First-principles data

PBEsol predicts that a Ge-on-Si substitution in tetragonal HfVSi (P4/nmm, No. 129) (substitution level 1/8) has a substitution energy E_sub of 0.29 eV.
PBE predicts that a B-on-C substitution in monoclinic Ti₂C (dititanium carbide) (C2/m, No. 12) (substitution level 1/12) has a substitution energy E_sub of 1.17 eV.
rev-vdW-DF2 predicts that a Sb-on-Sn substitution in trigonal Sn₂GeSe₆ (P3̄m1, No. 164) (substitution level 1/8) has a substitution energy E_sub of 0.58 eV.
PET-OMat-S (machine-learned potential) gives a Sn-on-Al substitution in rhombohedral LaYAl₂O₆ (R32, No. 155) (substitution level 1/8) a substitution energy E_sub of 5.47 eV.